First-principles data

r2SCAN meta-GGA run on MgYPt4Al2 (R-3m), (11-20) surface, 10.7 Å film finished: work function φ = 4.4 eV
optB88-vdW run on Ru7Zr4Si6 (Im-3m, #229) finished: mean density of states in a window of roughly ±0.4 eV centred on E_F = 0.665 states/eV per atom